Formula & Symmetry & Case & Theory & Remark & Result \\
\hline
SeTeZn2 & P3m1 & biaxially strained by -0.75% in the (11-20) plane & revPBE & doubtful: it includes the strain energy of another functional's geometry & E_strain 3.074 meV/atom \\
Al5As3GaN3 & P3m1 & - & DFT (PBEsol) & - & lowest optical-branch frequency at the BZ center (negative for an imaginary mode) 42.81 cm⁻¹ \\
NiSbTi & F-43m & constrained to the NiMnSb lattice & DFT (PBEsol) & - & average DOS within approximately ±0.2 eV of the Fermi level 1.153 states/eV per atom; average band velocity magnitude at E_F 2.415 10⁵ m/s; maximum site-projected spin moment 0.000 μ_B \\
AlB3P4 & Imm2 & - & DFT (LDA) & - & computed band gap 0.6 eV \\
Al3InN6Sc2 & Amm2 & biaxially strained by -1% in the (001) plane & PET-OMAD-S (machine-learned potential) & - & V/N 10 Å3/atom \\
Bi4Ni3 & C2/m & biaxially strained by +3% in the (001) plane & DFT (LDA) & - & average DOS within approximately ±0.2 eV of the Fermi level 0.551 states/eV per atom \\
Lu3S4Zr & Pm-3m & - & DFT (PBE) & - & formation enthalpy -1.7 eV/atom \\
GeNiPdSi & Pmc2_1 & +2.4% [100] uniaxial strain & DFT (LDA) & - & V/N 14 Å3/atom \\
Hf3S4Se2 & P-3m1 & P-3m1 ordering, 33% unlike pairs & vdW-DF-cx & - & V/N 23 Å3/atom \\
Se3SiZn & Cm & - & r2SCAN+rVV10 & - & m_h* (harmonic average over directions) 0.535 m₀ \\
beta-Cr2N & P-31m & +0.75% biaxial strain in the (0001) plane & DFT (PBEsol) & - & relative change in the (0001) interplanar spacing -0.818 % \\
FeS3Y & Pm-3m & - & DFT (r2SCAN) & doubtful: it includes the strain energy of another functional's geometry & formation enthalpy -0.9 eV/atom \\